WReSeS₃, sheet, uniaxially strained by -2% along a shortest lattice vector; r2SCAN; cell length a 3.119 Å; cell parameter along the b axis 5.653 Å; average nearest-neighbor distance 2.409 Å; thickness between the outermost atoms 3.289 Å; shortest Re–neighbor distance in the first coordination shell 2.373 Å; longest center-to-vertex distance in the Re coordination polyhedron 2.534 Å
trigonal IrAg₂CuAl₄ [No. 156]; BEEF-vdW; volume 16 Å3/atom
orthorhombic Cd₃MgS₂Se₂ [No. 65], +0.5% [010] uniaxial strain; r2SCAN; cell length a 7.837 Å; cell parameter along the b axis 11.08 Å; c lattice constant 3.906 Å; density 5.714 g/cm³; average nearest-neighbor distance 2.740 Å; shortest Mg–neighbor distance in the first coordination shell 2.697 Å
tetragonal Pr₂Zr₂O₅S₂ [No. 139]; PBEsol; formation energy from the elements -3.1 eV atom⁻¹
hexagonal VNiBi [No. 194]; r2SCAN (remark: not the ground state); magnetic moment 1.0 μB/atom
tetragonal ThFe₂Si₂ [No. 139]; PBEsol; lowest Γ-point phonon frequency excluding acoustic modes (imaginary reported as negative) 134.0 1/cm
monoclinic Pb₂SiTeSe₃ [No. 11]; r2SCAN; average electron effective mass 0.30 m_e
monoclinic Tl₂Te₅ [No. 15]; LDA; DOS within ~0.4 eV of E_F 0.432 states/eV per atom